zinc silicon nitride (R3m), (0001) plane strained biaxially by +0.75%; PBE+D3(BJ); unit-cell edge length a: 3.080 angstrom; unit cell dimension c: 15.54 angstrom; D_calc: 4.740 g cm⁻³; mean nearest-neighbour distance: 1.785 angstrom; d_min(Si–first shell): 1.655 angstrom; longest Si–X distance (X = first-shell neighbor): 1.655 angstrom